crystal; space group; method; result
RbIn2PuI6; R3; r2SCAN+U; "Pu 5f orbital occupancy per atom 5.3; plutonium 5f band centre (filled states only, valence band top at zero) -1.52 eV; I 5p orbital occupancy per atom 5.3; iodine 5p band centre (filled states only, valence band top at zero) -2.11 eV"
Ir2PaEu; Pmmn; r²SCAN; "Pa 5f orbital occupancy per atom 1.6; Pa 5f-band center vs. EF (occupied states) -2.28 eV; Ir 5d orbital occupancy per atom 7.8; Ir 5d-band center vs. EF (occupied states) -3.02 eV"
Bi2FeLa6; P-62m; r2SCAN+rVV10; "Bi 6s orbital occupancy per atom 1.6; Bi 6s-band center vs. EF (occupied states) -11.03 eV; Bi 6p orbital occupancy per atom 3.6; Bi 6p-band center vs. EF (occupied states) -2.69 eV"
Tl2SeCl2F4; I4/mmm; r²SCAN; "Cl 3p orbital occupancy per atom 5.3; chlorine 3p band centre (filled states only, valence band top at zero) -1.89 eV; F 2p orbital occupancy per atom 5.5; fluorine 2p band centre (filled states only, valence band top at zero) -3.65 eV"